First-principles data

[r²SCAN on r²SCAN+rVV10 geometries] bare α-Al2O3 (1-102) substrate, surface Al atom (bonded to 5 O, and to O of the adsorbate; 0.2 Å below the adsorbate-free surface's top heavy atom; one of 2 alike) beside reacted acetic acid (split into C2H3O2 (on Al) and H (on O)), θ = 0.82 nm⁻² (remark: other products may be lower): ground-state QTAIM charge of Al = 2.52 e, net Bader charge of the core-ionized aluminum atom, core-hole charge included = 2.96 e, CLS_max − CLS_min for Al 2p3/2 over like atoms (initial state) = 0.25 eV